Ca<sub>6</sub>HfSe<sub>6</sub>S<sub>2</sub> in I4/mmm by evGW0@r2SCAN → calculated band gap 3.60 eV